With r²SCAN+rVV10, we obtain for wurtzite-type Al0.75Sc0.25N with yttrium substituted on 12.5% of the cation sites (zero stress, single Al30Sc12Y6N48 SQS, monodomain state) (remark: not checked against measurements) a second-order elastic constant C11 of 276 GPa, a second-order elastic constant C12 of 148 GPa, a second-order elastic constant C13 of 128 GPa, a second-order elastic constant C33 of 205 GPa and a second-order elastic constant C44 of 95 GPa.
With r²SCAN, we obtain for Si in No. 227 (under uniaxial tension along [110], all other stress components relaxed) a transverse strain perpendicular to the loading direction and to [001] at 1% tensile strain of -0.1 %, a transverse strain perpendicular to the loading direction and to [001] at 2.5% tensile strain of -0.1 %, a transverse strain perpendicular to the loading direction and to [001] at 5% tensile strain of -0.3 %, a transverse strain perpendicular to the loading direction and to [001] at 7.5% tensile strain of -0.4 %, a transverse strain perpendicular to the loading direction and to [001] at 10% tensile strain of -0.4 % and a transverse strain perpendicular to the loading direction and to [001] at 12.5% tensile strain of -0.5 %.
Calculations on interstitial O in amorphous In-Ga oxide (In:Ga = 2:1) (at a site where it rests at charge 0 as a peroxide ion, with O bonded to In at 2.14 Å, In at 2.15 Å, and O bonded to In at 2.27 Å, In at 2.28 Å, In at 2.63 Å, Fermi level at the conduction band minimum, against ½O2) with HISS (remark: a learned potential made the glass; not checked against measurements, and a related check on crystals missed; a single hole may be bound too weakly; one site in one model; a lower form of another sort isn't counted) yield a defect formation energy E^f[X^q] for q = -1 of 0.34 eV.
With CCSD(T)//ωB97X-D3(BJ), we obtain for the gas-phase dissociative ionization e⁻ + Et2S2 → CH3CH2SSCH2 + CH3⁺ + 2 e⁻ (parent molecule: diethyl disulfide) (remark: not checked against measurements) a thermodynamic threshold energy at 0 K of 13.37 eV.
With scalar-relativistic r²SCAN, we obtain for a neutral H atom interacting with a neutral Se atom in vacuum (different orbitals for different spins, lowest state found) an expectation value of S² at a separation of 0.05 Å of 0.75, an expectation value of S² at a separation of 0.07 Å of 0.75, an expectation value of S² at a separation of 0.1 Å of 0.75, an expectation value of S² at a separation of 0.125 Å of 0.75, an expectation value of S² at a separation of 0.15 Å of 0.75 and an expectation value of S² at a separation of 0.2 Å of 0.75.
With r²SCAN+rVV10, we obtain for the etch step (*O)3SiH + HF(g) + NH3(g) → (*O)2SiHF + *OH + NH3(g) (HF breaking the Si-O back bond, with NH3 as the proton's relay) on α-cristobalite SiO2(101) with 4.9 Si-H per nm² (simulation box with 1.63 nm² in-plane area) (remark: this method missed its lab check on barriers; a higher saddle may lie on the way; the saddle covers only a later part of the step) a barrier height ΔE‡ above the adsorbed pre-reaction complex of 0.46 eV and a ΔETS vs. isolated reactants of -0.52 eV.
With rev-vdW-DF2 with HSE06 band edges, we obtain for a Cl-on-S substitution in 3R-MoS2 (Wyckoff 3a site with 3 Mo neighbours, mean distance 2.40 Å, chemical potentials set to the elemental phases) (remark: not checked against measurements) an energy of defect formation with the Fermi level at the gap centre of 0.88 eV and a thermodynamically stable charge state at EF = E_VBM + Eg/2 of 1 e.
With ωB97M-V//ωB97X-D3(BJ), we obtain for the gas-phase dissociation benzotriazole → C6H4N3 (SMILES c1ccc2c(c1)[N]N=N2) + H (remark: not checked against measurements) a bond dissociation energy (BDE) at 0 K of 4.46 eV.
Calculations on gaseous InHCl⁺ (singlet, cation of: chlorohydridoindium) with ωB97X-D3(BJ) yield a harmonic frequency 1 of 4 (lowest to highest) of 440 cm⁻¹, a harmonic frequency 2 of 4 (lowest to highest) of 443 cm⁻¹, a harmonic frequency 3 of 4 (lowest to highest) of 464 cm⁻¹ and a harmonic frequency 4 of 4 (lowest to highest) of 2074 cm⁻¹.
With LAK on r²SCAN geometries, we obtain for an O atom (bonded to 1 In and 3 Zn; to 4 Zn without the defect; 2.29 Å from the defect) at an O vacancy (charge 0; the missing O was bonded to 1 In and 3 Zn; nearest metals Zn at 1.8 Å, Zn at 1.8 Å, Zn at 1.8 Å, In at 2.2 Å and Zn at 3.1 Å) in a-InZnO (In:Zn = 1:3) (remark: such values missed their lab check; a learned potential made the glass; includes a lasting rearrangement of the glass) a ¹⁷O QCC (C_Q) of 1.72 MHz.
With LAK on r²SCAN geometries, we obtain for an O atom (bonded to 1 Ga and 3 Zn; 3.16 Å from the defect) at interstitial H (charge +1; as a hydroxyl; nearest metals Zn at 2.5 Å, Zn at 2.5 Å, Zn at 2.5 Å, Zn at 2.9 Å and Ga at 2.9 Å) in amorphous Ga-Zn oxide (Ga:Zn = 1:2) (remark: such values missed their lab check; a learned potential made the glass) a ¹⁷O QCC (C_Q) of 2.10 MHz.
Calculations on gaseous Ge(CF3)⁺ (singlet, rearranged, cation of: (trifluoromethyl)germanium) with ωB97X-D3(BJ) yield a zero-point vibrational energy of 0.321 eV, a lowest harmonic vibrational frequency of 36 cm⁻¹ and a highest vibrational frequency in the harmonic approximation of 1423 cm⁻¹.
With HSE, we obtain for interstitial H near the interface of SiO2 on Si0.5Ge0.5(001) strained to Si (depth 8.4 Å in Si0.5Ge0.5 from interface 1, 1 Ge + 1 Si neighbours for q = +1, 1 Si for q = -1) (remark: one site in one model; this method missed its lab check) a disproportionation energy U_eff for 2 D^q → D^(q+1) + D^(q−1), q = 0 of -0.57 eV.
With HSE06 on r²SCAN geometries, we obtain for an In atom (neighbours O at 2.09, 2.12, 2.21, 2.26 and 2.27 Å; nearest metal Ga at 2.93 Å; 2.42 Å from the defect) at an O vacancy holding one H (charge 0; as H on metal; the missing O was bonded to 1 In, 1 Ga and 2 Zn; nearest metals Ga at 1.8 Å, Zn at 2.1 Å, In at 2.4 Å, Zn at 2.6 Å and Ga at 2.6 Å) in melt-quenched amorphous InGaZnO4 (quench rate 270 K/ps) (remark: a learned potential made the glass; this form is never the stable one in HSE06) a spin-up minus spin-down s-electron count in the atomic PAW sphere of 0.063 electrons, a p-projected spin density integrated over the atomic PAW sphere of 0.067 electrons and a nd↑ − nd↓ in the atom's PAW sphere of 0.016 electrons.
Calculations on a C atom (in CH3; bonded to 3 H, and to 3 Ru of the surface) of the adsorbed product of the step GaMe3 → GaMe2* + Me* on bare Ru(0001) surface (θ = 0.99 nm⁻²) with r²SCAN ΔSCF on r²SCAN+rVV10 geometries (remark: not checked against measurements; the product may have lower forms) yield a C 1s core-level shift (CLS) referenced to C with 3 H and one Ga as bonded neighbors in the free TMGa molecule, corrected by adding the work function of the adsorbate-free surface of -0.41 eV, an initial-state part of the C 1s shift (relative to C bonded to 3 H and Ga in gaseous GaMe3, after adding the adsorbate-free surface's work function) of 2.67 eV and a final-state (screening) part of the C 1s shift (relative to C bonded to 3 H and Ga in gaseous GaMe3, after adding the adsorbate-free surface's work function) of -3.08 eV.
Calculations on a Ga atom (bonded to 4 O; 2.82 Å from the defect) at an O vacancy (charge +2; the missing O was bonded to 1 In and 3 Ga; nearest metals In at 2.0 Å, Ga at 2.2 Å, Ga at 2.4 Å, Ga at 2.8 Å and Ga at 3.3 Å) in a-InGaO (In:Ga = 1:5) with LAK on r²SCAN geometries (remark: such values missed their lab check; a learned potential made the glass; includes a lasting rearrangement of the glass; the sign means little, as η is near 1) yield a ⁷¹Ga C_Q of -11.7 MHz.
Calculations on a Zn atom (bonded to 4 O at 1.84 to 2.26 Å) in amorphous InGaZnO_x (In/Ga/Zn molar ratio 1/1/2) (non-defective cell, melt-quench realization 2) with r²SCAN with semicore states (remark: such values missed their lab check; a learned potential made the glass) yield a zinc-67 quadrupolar coupling C_Q of -40.8 MHz.
Calculations on a Cl atom (bonded to Mo; Cl-Mo 2.26 Å) of intact adsorbed MoCl5 on Mo(110) slab with a p(2×1) array of O adatoms in threefold-coordinated hollows (½ monolayer) (θ = 0.89 nm⁻²) with r²SCAN ΔSCF on r²SCAN+rVV10 geometries (remark: not checked against measurements; partly dissociated, with a bond stretched by over 18%; at best metastable, as a reacted form is lower; a charge-transfer final state, so the main line may lie higher) yield a BE(Cl 2p3/2) + Φ(adsorbate-free surface) − BE(Cl 2p3/2, Cl bonded to H in HCl gas) of -4.31 eV and a final-state term of ΔBE(Cl 2p3/2) vs. Cl bonded to H in gas-phase HCl, after adding the work function Φ of the adsorbate-free surface of -3.97 eV.
With rev-vdW-DF2, we obtain for the bond scission of adsorbed CH3C(C)CH that gives CH3CC* and CH* on the Si-terminated (10-12) surface of TaSi2 (remark: not checked against measurements) a ΔrE for separately adsorbed species of 0.33 eV.
Calculations on rutile TiO2 with 1 Al for Ti and 1 F for O in 8 formula units (lowest arrangement found, (110) film at +2% biaxial strain, space group P1, the ideal rutile cell's axes a ≤ b, single domain at 0 K and fixed strain) with LDA (remark: the same calculation in r2SCAN+rVV10 missed its lab check; the cell is polar, so this may be a frozen ferroelectric's response; undoped rutile TiO2 comes out much too soft) yield an out-of-plane εr between E = −1 and +1 MV/cm of 71.5, a through-thickness polarization induced by a 1 MV/cm field (polarity with the weaker response) of 5.60 μC/cm2 and an out-of-plane Wst at 1 MV/cm (stiffer field polarity) of 2.69 J/cm³.
Calculations on Rh3 Te4 in No. 12 (r2SCAN-relaxed structure, b < c < a) with r²SCAN + Boltzmann transport with a constant mean free path (remark: this method missed its lab check) yield an apparent Hall density at T = 295 K based on the magnitude of the average RH of 1.61 ×10²² cm⁻³ and a μH/λ at 295 K (mean free path λ in nm) of 1.84 cm²/Vs.
Calculations on one HF molecule in FSG (SiOF) with 7 at.% F (modeled as Si36F8O68) (single-cell bottleneck in a ring containing 7 silicon and 7 oxygen atoms, center-to-nearest-atom distance 2.06 Å in the pristine glass, closest approach 1.77 Å between H and O) with r²SCAN on r²SCAN+rVV10 geometries (remark: not checked against measurements; the glass is a bond-switching model) yield an energy barrier for permeation from the gas phase to the highest saddle point on the most favourable path through the glass of 0.09 eV and an Ea for diffusion (highest transition state on the easiest route through the glass vs. the most stable site) of 0.45 eV.
With RPBE//rev-vdW-DF2, we obtain for the surface reaction CHCC_ads → CH_ads + C2_ads at the Al-terminated (001) surface of θ-CuAl2 (remark: not checked against measurements; the surface itself rearranges) a ΔrE for separately adsorbed species of 0.03 eV.
Calculations on the dissociative attachment process e + SbCl2(SH) → Cl⁻ + SbCl(SH) in the gas phase with B2GP-PLYP-D3(BJ)//ωB97X-D3(BJ) (remark: not checked against measurements) yield a thermodynamic threshold energy at 0 K of -0.20 eV.
Calculations on gaseous GaH2(OSiMe3)⁻ (doublet, anion of: dihydrido(trimethylsiloxo)gallium) with ωB97X-D3(BJ) yield a Hirshfeld partial charge on gallium of -0.03 e, a least positive Hirshfeld partial charge on a single terminal hydrogen at the gallium center of -0.21 e, a most positive Hirshfeld partial charge on a single terminal H at the Ga centre of -0.20 e, a Hirshfeld charge on the trimethylsiloxo ligand of -0.55 e, a spin population (Hirshfeld) of the gallium atom of 0.78 and a Hirshfeld spin population on each terminal H atom bonded to the central Ga of 0.07.
With DD-RSH-CAM, we obtain for an Ir-on-Si substitution in 4H-SiC in No. 186 (at the 2b Wyckoff position with 4 C nearest neighbours, average distance 1.89 Å) a ZPL for capture of a valence-band hole (initial charge state 0) of 1.91 eV, a Franck–Condon shift for hole capture at charge 0 of 0.30 eV, a mean energy of the phonons coupled to hole capture by a centre of charge 0 of 86 meV, a lower-bound Huang-Rhys factor for capture of a hole by the defect with charge 0 of 3.5, a classical energy barrier for hole capture by multiphonon emission at charge 0 of 2.19 eV and a vertical emission energy for radiative hole capture by the 0 state of 1.61 eV.
Calculations on H1 Ni1 Zr1 in No. 63 (r2SCAN-relaxed structure, a < c < b) with GGA-PBEsol yield a G/A (ballistic) across (111) of 0.847 ×10¹⁵ S/m².
With r²SCAN+rVV10, we obtain for tetragonal (P42/nmc) ZrO2:Mg with Mg at a cation-site fraction of 3.12% and compensating V_O at an O-site fraction of 1.56% (zero stress, one Zr31MgO63 special quasirandom structure (SQS)) (remark: not checked against measurements) a bulk modulus (Voigt–Reuss–Hill average) of 184 GPa and an isotropic aggregate shear modulus, (GV + GR)/2 of 68 GPa.
With RPBE, we obtain for a C dangling bond (backed by three Si, a C adatom over a second-layer C) near the interface of nitrided SiO2 on the polar faces of 4H-SiC (0.5 Å into the amorphous SiO2 from interface 1, the Si face, (0001), of 4H-SiC against nitrided SiO2, total charge 0, reaction: C• + H2 → C-H + H) (remark: one path at one site in one model; the same calculation in HSE06 missed its lab check) an initial-state energy relative to the isolated neutral dangling bond and gas-phase H2 of 0.16 eV, an apparent reaction barrier measured from the isolated neutral dangling bond and gaseous H2 of 0.51 eV, a FS energy referenced to the separated reactants, neutral dangling bond and gas-phase H2 of 0.25 eV and a reaction energy for infinitely separated reactants and products of 0.13 eV.
Calculations on an In atom (neighbours O at 2.04, 2.07, 2.09, 2.13 and 2.39 Å; nearest metal Zn at 3.04 Å; 4.72 Å from the defect) at an O vacancy (charge +1; the missing O was bonded to 1 In and 2 Ga; nearest metals Ga at 1.6 Å, Ga at 2.0 Å, In at 2.5 Å, Zn at 3.4 Å and Zn at 3.5 Å) in amorphous InGaZnO_x (In/Ga/Zn molar ratio 2/1/2) with LAK on r²SCAN geometries (remark: not checked against measurements; a learned potential made the glass; the structure isn't a minimum in HSE06; it may ionize in a larger cell; the isotropic part lacks core polarization; this form is never the stable one in HSE06) yield an isotropic hyperfine constant A_iso of ¹¹⁵In of 32.3 MHz, a principal ¹¹⁵In hyperfine coupling constant of least magnitude of 31.4 MHz, a ¹¹⁵In hyperfine interaction along the principal axis of second-strongest coupling of 31.6 MHz and a ¹¹⁵In A-tensor principal value (largest by absolute value) of 34.1 MHz.
With DD-r²SCAN, we obtain for a Mo-on-Hf substitution in monoclinic HfO2 (total magnetic moment 1 μB for q = +1 and 2 μB for q = 0) (remark: the host also self-traps holes; such values missed their lab check) an emission linewidth at 0 K for hole capture by the 0 charge state of 0.53 eV.
With B2GP-PLYP-D3(BJ)//ωB97X-D3(BJ), we obtain for Re(OH)2 → Re(OH) + OH (gas phase) (remark: not checked against measurements; a ground state's spin is unsure) a bond dissociation energy (BDE) at 0 K of 4.59 eV.